First-principles data

1. a-InGaZnO4 (low density, 5.24 g/cc), O atom (bonded to 2 In and 1 Ga; 2.75 Å from the defect) at interstitial H (charge +1; as a hydroxyl; nearest metals Ga at 2.5 Å, Ga at 2.6 Å, Zn at 2.6 Å, In at 2.7 Å and Ga at 2.9 Å): r²SCAN (remark: not checked against measurements; a learned potential made the glass; without the cell's charged background, about 0.2 eV higher per unit of positive charge; with the core hole its sign may differ) initial-state O 1s core-level binding energy shift relative to the O average in the defect-free film 0.34 eV, initial-state O 1s core-level binding energy shift relative to the same atom in the defect-free structure 0.04 eV
2. amorphous In-Ga-Zn oxide (In:Ga:Zn = 1:1:2), O atom (bonded to 2 In and 2 Zn; 3.63 Å from the defect) at interstitial H (charge -1; as H on metal; nearest metals Zn at 1.7 Å, Zn at 1.7 Å, Ga at 2.5 Å, Zn at 3.0 Å and Ga at 3.2 Å): r²SCAN (remark: not checked against measurements; a learned potential made the glass; usually not the lowest form at this charge; without the cell's charged background, about 0.2 eV higher per unit of positive charge; with the core hole its sign may differ) initial-state O 1s core-level binding energy shift relative to the O average in the defect-free film 0.00 eV, initial-state O 1s core-level binding energy shift relative to the same atom in the defect-free structure -0.03 eV
3. amorphous indium gallium zinc oxide with an atomic ratio of In:Ga:Zn = 3:1:1, O atom (bonded to 2 In, 1 Ga and 1 Zn; 3.16 Å from the defect) at interstitial H (charge -1; as a hydroxyl; nearest metals Zn at 2.5 Å, Ga at 2.5 Å, Zn at 2.5 Å, In at 2.6 Å and In at 2.8 Å): r²SCAN (remark: not checked against measurements; a learned potential made the glass; it may ionize in a larger cell; metals trap two of the electrons, and in HSE06 such forms are almost never as stable as charge +1; includes a lasting rearrangement of the glass; without the cell's charged background, about 0.2 eV higher per unit of positive charge; with the core hole its sign may differ) initial-state O 1s core-level binding energy shift relative to the O average in the defect-free film 0.59 eV, initial-state O 1s core-level binding energy shift relative to the same atom in the defect-free structure 0.41 eV
4. amorphous indium gallium zinc oxide with an atomic ratio of In:Ga:Zn = 2:1:1, O atom (neighbours Zn at 1.87 Å (which has 4 O), In at 2.16 Å (6 O), In at 2.25 Å (5 O), In at 2.26 Å (5 O); 2.75 Å from the defect) at an O vacancy (charge +2; the missing O was bonded to 3 In and 1 Zn; nearest metals In at 2.2 Å, In at 2.2 Å, In at 2.4 Å, Zn at 2.9 Å and In at 3.6 Å): r²SCAN (remark: not checked against measurements; a learned potential made the glass; includes a lasting rearrangement of the glass; without the cell's charged background, about 0.2 eV higher per unit of positive charge; with the core hole its sign may differ) initial-state O 1s core-level binding energy shift relative to the O average in the defect-free film 0.79 eV, initial-state O 1s core-level binding energy shift relative to the same atom in the defect-free structure 0.85 eV
5. amorphous indium gallium zinc oxide with an atomic ratio of In:Ga:Zn = 5:1:3, O atom (neighbours Zn at 1.99 Å (which has 4 O), In at 2.13 Å (5 O), In at 2.15 Å (5 O), In at 2.19 Å (5 O); 2.43 Å from the defect) at an O vacancy holding one H (charge +1; as H on metal; the missing O was bonded to 3 In and 1 Zn; nearest metals In at 2.0 Å, In at 2.4 Å, In at 2.5 Å, Zn at 2.9 Å and In at 3.4 Å): r²SCAN (remark: not checked against measurements; a learned potential made the glass; the structure isn't a minimum in HSE06; without the cell's charged background, about 0.2 eV higher per unit of positive charge; with the core hole its sign may differ) initial-state O 1s core-level binding energy shift relative to the O average in the defect-free film 0.27 eV, initial-state O 1s core-level binding energy shift relative to the same atom in the defect-free structure 0.33 eV
6. amorphous indium gallium zinc oxide with an atomic ratio of In:Ga:Zn = 4:2:3, O atom (bonded to 3 In and 1 Zn; 3.54 Å from the defect) at interstitial H (charge -1; as a hydroxyl; nearest metals Zn at 2.4 Å, Zn at 2.4 Å, Ga at 2.5 Å, Zn at 2.6 Å and Ga at 2.8 Å): r²SCAN (remark: not checked against measurements; a learned potential made the glass; it may ionize in a larger cell; metals trap two of the electrons, and in HSE06 such forms are almost never as stable as charge +1; without the cell's charged background, about 0.2 eV higher per unit of positive charge; with the core hole its sign may differ) initial-state O 1s core-level binding energy shift relative to the O average in the defect-free film 0.12 eV, initial-state O 1s core-level binding energy shift relative to the same atom in the defect-free structure -0.17 eV
7. In2O3 (amorphous), O atom (bonded to 3 In; 2.97 Å from the defect) at an O vacancy (charge +2; the missing O was bonded to 4 In; nearest metals In at 2.5 Å, In at 2.6 Å, In at 2.6 Å, In at 2.8 Å and In at 3.3 Å): r²SCAN (remark: not checked against measurements; a learned potential made the glass; without the cell's charged background, about 0.2 eV higher per unit of positive charge; with the core hole its sign may differ) initial-state O 1s core-level binding energy shift relative to the O average in the defect-free film -0.27 eV, initial-state O 1s core-level binding energy shift relative to the same atom in the defect-free structure 0.13 eV
8. In-Zn-O in the amorphous phase (In:Zn at. ratio 1:1), O atom (bonded to 2 In and 2 Zn; 3.37 Å from the defect) at an O vacancy (charge 0; the missing O was bonded to 1 In and 3 Zn; nearest metals In at 1.7 Å, Zn at 1.7 Å, Zn at 1.7 Å, Zn at 2.6 Å and Zn at 3.3 Å): r²SCAN (remark: not checked against measurements; a learned potential made the glass; with the core hole its sign may differ) initial-state O 1s core-level binding energy shift relative to the O average in the defect-free film 0.13 eV, initial-state O 1s core-level binding energy shift relative to the same atom in the defect-free structure -0.35 eV
9. amorphous In-Ga-Zn oxide (In:Ga:Zn = 3:1:2), O atom (bonded to 4 In; to 3 In without the defect; 2.58 Å from the defect) at an O vacancy holding one H (charge +1; as H on metal; the missing O was bonded to 3 In; nearest metals In at 2.0 Å, In at 2.0 Å, In at 2.2 Å, Ga at 3.5 Å and Zn at 3.7 Å): r²SCAN (remark: not checked against measurements; a learned potential made the glass; without the cell's charged background, about 0.2 eV higher per unit of positive charge; with the core hole its sign may differ) initial-state O 1s core-level binding energy shift relative to the O average in the defect-free film 0.51 eV, initial-state O 1s core-level binding energy shift relative to the same atom in the defect-free structure 0.49 eV